crystal & symmetry & method & net spin moment [μB/atom] \\
\hline
orthorhombic MgZnAs$_4$ & F222 & r2SCAN & 0.00 \\
LuCuS2 & R3m & r2SCAN & 0.00 \\
CaCO3 & R32 & PBEsol & 0.00 \\
ScW2C & I4/mmm & r²SCANh & 0.00 \\